compound  space group  system  method  remark  result  experimental value
YCu2Al3  P6/mmm, no. 191  +4.5% shear strain between [0001] and [11-20]  DFT (PBEsol)  -  density of electronic states g(E) within roughly 0.2 eV on either side of the Fermi level 0.270 states/eV per atom; energy relative to the unstrained structure 8.584 meV atom⁻¹; shear stress σs 3.750 GPa  -
Sc3Ag2  P-3m1, no. 164  -  hybrid DFT (HSE06)  -  density of electronic states g(E) within roughly 0.2 eV on either side of the Fermi level 0.727 states/eV per atom  -
TiNbCr4  F-43m, no. 216  -  MS1  -  density of electronic states g(E) within roughly 0.2 eV on either side of the Fermi level 0.593 states/eV per atom  -
TaCr2SiC4  P3m1  at 4.5 GPa  v2-sregTM  -  density of electronic states g(E) within roughly 0.2 eV on either side of the Fermi level 0.288 states/eV per atom; spin polarisation near the Fermi level -12.80 %; largest on-site spin moment 1.888 Bohr magnetons  -
Mo6AgNi  Pm-3  -  DFT (PBEsol)  doubtful  density of electronic states g(E) within roughly 0.2 eV on either side of the Fermi level 0.932 states/eV per atom  -
SrZn  Cmcm, no. 63  -  SG4  -  density of electronic states g(E) within roughly 0.2 eV on either side of the Fermi level 0.909 states/eV per atom; average vF 3.666 10⁵ m/s  -
Zr2TiNi  P4/mmm, no. 123  -  DFT-LDA  -  density of electronic states g(E) within roughly 0.2 eV on either side of the Fermi level 0.936 states/eV per atom; average vF 2.997 10⁵ m/s  -
FeNi2Te4  C2/m, no. 12  +3% biaxial strain in the (001) plane  BLYP  -  density of electronic states g(E) within roughly 0.2 eV on either side of the Fermi level 0.879 states/eV per atom  -
Ca2HfZrSbP3  Pm, no. 6  +1% biaxial strain in the (001) plane  hybrid DFT (HSE06)  -  density of electronic states g(E) within roughly 0.2 eV on either side of the Fermi level 0.100 states/eV per atom; energy relative to the unstrained structure 2.024 meV atom⁻¹; half-trace of the in-plane stress tensor (compression negative) 1.391 GPa  -
PdIn  Pm-3m, no. 221  -2% biaxial strain in the (111) plane  TM  -  density of electronic states g(E) within roughly 0.2 eV on either side of the Fermi level 0.316 states/eV per atom; average vF 10.81 10⁵ m/s; energy relative to the unstrained structure 11.20 meV atom⁻¹; half-trace of the in-plane stress tensor (compression negative) -5.530 GPa  -
MnFe2Si  Fm-3m, no. 225  +1.5% uniaxial strain along [001], other dimensions held  hybrid DFT (HSE06)  -  density of electronic states g(E) within roughly 0.2 eV on either side of the Fermi level 0.594 states/eV per atom; spin polarisation near the Fermi level -55.89 %; largest on-site spin moment 3.567 Bohr magnetons  -
BaPtGaSn2  I4mm, no. 107  -  DFT (PBEsol)  -  density of electronic states g(E) within roughly 0.2 eV on either side of the Fermi level 0.343 states/eV per atom; GH 34.89 GPa; VRH-averaged elastic modulus E 89.77 GPa; C11 117.8 GPa; C12 34.17 GPa; C13 53.46 GPa  -
Ta3ZrVN5  P3m1  -  DFT (r2SCAN)  -  density of electronic states g(E) within roughly 0.2 eV on either side of the Fermi level 0.222 states/eV per atom  -
Ba2Sr3Pd  Immm, no. 71  -0.8% biaxial strain in the (001) plane  hybrid DFT (HSE06)  -  density of electronic states g(E) within roughly 0.2 eV on either side of the Fermi level 0.775 states/eV per atom; energy relative to the unstrained structure 0.642 meV atom⁻¹; half-trace of the in-plane stress tensor (compression negative) -0.253 GPa  -
Pt2AuCu3  P4/mmm, no. 123  -  DFT (PBEsol)  doubtful: the average over energy may be far from the value at the Fermi level itself, and can even change the other way  density of electronic states g(E) within roughly 0.2 eV on either side of the Fermi level 0.424 states/eV per atom  -
YInSc2Te2  P4mm, no. 99  +1.6% biaxial strain in the (001) plane  r2SCAN+rVV10  -  density of electronic states g(E) within roughly 0.2 eV on either side of the Fermi level 0.869 states/eV per atom  -
TiHfIr2  P4/mmm, no. 123  on the lattice of ScHfIr2  DFT-LDA  -  density of electronic states g(E) within roughly 0.2 eV on either side of the Fermi level 0.968 states/eV per atom; average vF 2.803 10⁵ m/s  -
Ba2Zn4Al2SiGe  Amm2  -  DFT (PBEsol)  -  density of electronic states g(E) within roughly 0.2 eV on either side of the Fermi level 0.360 states/eV per atom  -
TiAg2  P4/nmm  -  OFR2  -  density of electronic states g(E) within roughly 0.2 eV on either side of the Fermi level 0.534 states/eV per atom  -
ScPdCuGe2  I-4m2, no. 119  -3.6% biaxial strain in the (001) plane  optB86b-vdW  -  density of electronic states g(E) within roughly 0.2 eV on either side of the Fermi level 0.404 states/eV per atom; energy relative to the unstrained structure 20.47 meV atom⁻¹; half-trace of the in-plane stress tensor (compression negative) -5.615 GPa  -
CoPt8  I4/mmm, no. 139  -  DFT (r2SCAN)  -  density of electronic states g(E) within roughly 0.2 eV on either side of the Fermi level 1.035 states/eV per atom; spin polarisation near the Fermi level -16.95 %; largest on-site spin moment 2.344 Bohr magnetons  -
TaPd5  C2/m  -  r2SCAN+rVV10  -  density of electronic states g(E) within roughly 0.2 eV on either side of the Fermi level 0.449 states/eV per atom  -
NaAgAlF6  C2  -  r2SCAN+SOC  -  density of electronic states g(E) within roughly 0.2 eV on either side of the Fermi level 0.629 states/eV per atom  -
ZnTl2  I4/mcm  -  HSE12s+SOC  -  density of electronic states g(E) within roughly 0.2 eV on either side of the Fermi level 0.357 states/eV per atom  -
CaScCu2Ga2  P-3m1, no. 164  -  vdW-DF3-opt2  -  density of electronic states g(E) within roughly 0.2 eV on either side of the Fermi level 0.477 states/eV per atom  -
GaPd2Cu  Fm-3m, no. 225  -  r2SCAN+rVV10  -  density of electronic states g(E) within roughly 0.2 eV on either side of the Fermi level 0.405 states/eV per atom; average vF 7.531 10⁵ m/s  -
L12 Cu3Al  -  -  DFT (PBEsol)  -  density of electronic states g(E) within roughly 0.2 eV on either side of the Fermi level 0.296 states/eV per atom; average vF 10.61 10⁵ m/s; GH 53.15 GPa; VRH-averaged elastic modulus E 142.6 GPa; energy relative to the Fm-3m phase -12.65 meV atom⁻¹; Poisson's ratio νH in the Hill approximation 0.342  Cu3Al (bcc, Im-3m): Young's modulus 81.4 GPa (polycrystal, 873 K)
MgAg2Sn  P4/mmm, no. 123  -  DFT (r2SCAN)  -  density of electronic states g(E) within roughly 0.2 eV on either side of the Fermi level 0.287 states/eV per atom; GH 24.10 GPa; VRH-averaged elastic modulus E 65.42 GPa; C11 112.5 GPa; C12 57.24 GPa; C13 60.43 GPa  -
Ta3NbRh4In2  Amm2, no. 38  +1.6% biaxial strain in the (010) plane  LDA (VWN)  -  density of electronic states g(E) within roughly 0.2 eV on either side of the Fermi level 0.743 states/eV per atom  -
ZrHfNbN3  P3m1, no. 156  -  PBEsol+SOC  -  density of electronic states g(E) within roughly 0.2 eV on either side of the Fermi level 0.344 states/eV per atom  -
Pb2SnGeP4  I-4, no. 82  on the lattice of Cd2SnGeP4  mBEEF  -  density of electronic states g(E) within roughly 0.2 eV on either side of the Fermi level 0.223 states/eV per atom  -
InGeTe2  R-3m, no. 166  -1.5% biaxial strain in the (0001) plane  rev-vdW-DF2  -  density of electronic states g(E) within roughly 0.2 eV on either side of the Fermi level 0.436 states/eV per atom; average vF 7.020 10⁵ m/s; half-trace of the in-plane stress tensor (compression negative) -0.941 GPa  -